When tetragonal barium tin antimonide BaSnSb2(110) (#140) (top layer half a layer of Ba, then Sb) is calculated with r2SCAN+rVV10, the out-of-plane displacement of outer barium atoms (positive away from the slab centre) is -0.50 Å.
We ran r2SCAN+rVV10 on orthorhombic barium silver telluride BaAg2Te2(100) (#62) (top layer Ba, then Te) and found that its out-of-plane displacement of outer barium atoms (positive away from the slab centre) is -1.06 Å.